Calculations on LiDyO2 (R-3m) with r2SCAN+rVV10 (remark: 4f moments left out) yield a magnetization M of 0.00 μB/atom.
Calculations on ordered Ga1.5Al0.5O3 (I4_1/amd) with HSE yield a magnetization M of 0.00 μB/atom.